DFT results

PBE gives tetragonal InNaO (P4/mmm) a density of states within about 0.4 eV of the Fermi level of 0.228 states/eV per atom.
rVV10 predicts that monoclinic ordered PtMoSe₀.₅Te₃.₅ (Pm) has a density of states within about 0.4 eV of the Fermi level of 0.469 states/eV per atom.